Computed values

atomic F adsorbed on bare Ru(0001) (coverage 0.99 per nm²) was studied in rev-vdW-DF2 (remark: the same calculation in r2SCAN+rVV10 missed its lab check), where its adsorption energy (negative if bound) equals -4.28 eV and its adsorption energy (against half a free F2 molecule) equals -3.10 eV.
Within optB88-vdW//rev-vdW-DF2, adsorbed HCOOH on Mo(110) (remark: the same calculation in rev-vdW-DF2 missed its lab check) is found to have an adsorption energy (negative if bound) of -1.72 eV and a formation energy (against H2O(g), CH4(g) and H2(g)) of 0.18 eV.
Within RPBE-D3//r2SCAN+rVV10, SF6 on clean monoclinic ZrO2(-111) (not dissociated, surface concentration 0.75E14 cm-2) (remark: not checked against measurements) is found to have an adsorption energy (negative if bound) of -0.22 eV.
AlEt3 adsorbed on Si(100)-(2×1), with one Cl on each dimer atom (coverage 0.85 per nm², intact) was studied in HSE06-D3//r2SCAN+rVV10 (remark: not checked against measurements; counts from the monomer, though the vapour can be largely dimers; at best metastable, as a reacted form is lower in r2SCAN+rVV10), where its adsorption energy (negative if bound) equals -0.60 eV.
adsorbed (CH3)3CNH2 on W(110) was studied in RPBE//rev-vdW-DF2 (remark: the same calculation in rev-vdW-DF2 missed its lab check), where its adsorption energy (negative if bound) equals -0.43 eV and its formation energy (against CH4(g), NH3(g) and H2(g)) equals 2.90 eV.
AlCl3 adsorbed on dried amorphous SiO2, with strained, exposed Si and 1.4 free OH per nm² (coverage 0.69 per nm², intact) was studied in ωB97M-V//r2SCAN+rVV10 (remark: the same calculation in r2SCAN+rVV10 missed its lab check; one small patch, and a learned potential made the glass; counts from the monomer, though the vapour can be largely dimers; the surface is metastable, as it has a lower form; at best metastable, as a reacted form is lower in r2SCAN+rVV10), where its adsorption energy (negative if bound) equals -1.61 eV.
TiF3 on the Al-terminated (110) surface of Al3Ti was studied in rev-vdW-DF2 (remark: this method missed its lab check), where its adsorption energy (negative if bound) equals -2.49 eV and its formation energy (against Ti(s), HF(g) and H2(g)) equals -5.69 eV.
Al(CH3)3 adsorbed on Al-terminated θ-CuAl2(001) precovered with 2.2 hfac per nm² (1.83 nm² cell, hfac: hexafluoroacetylacetonate) was studied in RPBE//rev-vdW-DF2 (remark: the same calculation in rev-vdW-DF2 missed its lab check on clean surfaces; the layer rearranges into a lower form than its reference; the search may have missed a lower arrangement of the layer), where its adsorption energy (negative if bound) equals 0.22 eV.